| crystal | symmetry | case | functional | remark | result |
|---|---|---|---|---|---|
| magnesium aluminium oxide spinel | #227 | palladium interstitial (Pd_i) | DFT-r2SCAN | - | Bader charge on Pd for defect charge state q = +3 1.21 e; Bader charge on Pd for defect charge state q = +2 0.90 e; Bader charge on Pd for defect charge state q = +1 0.40 e; Bader charge on Pd for defect charge state q = 0 -0.26 e; Bader charge on Pd for defect charge state q = -2 -1.45 e |
| rhombohedral BaTiO3 | R3m | Pd on Ti's site | DFT-r2SCAN | this charge state isn't settled | Bader charge on Pd for defect charge state q = +2 1.51 e |